First-principles data

| Formula | Space group | Functional | Remark | Energy relative to the composition-weighted average of TiAg2 and TiAu2 in their P4/nmm forms [meV/atom] |
|---|---|---|---|---|
| orthorhombic Ti2AgAu3 | Imma, no. 74 | r2SCAN | doubtful: the cell and its end members may not have kept one structure | -57.76 |